When N on O's site next to Zr on Hf's site in HfO2 (space group Pca21) (charge 0, spin 1/2, on the O site with 3 Hf at a mean 2.10 Å, about C1 symmetry, nucleus: Hf with 1 N at 2.10 Å and 6 O at 2.11 to 2.24 Å, 2.1 Å from the atom with the most spin) is calculated with HSE06 (remark: the electron may be partly the host's own; the isotropic part lacks core polarization), the ¹⁷⁷Hf isotropic hyperfine parameter a_iso is -25.6 MHz and the ¹⁷⁷Hf anisotropic hyperfine parameter b (A∥ = a + 2b) is 0.69 MHz.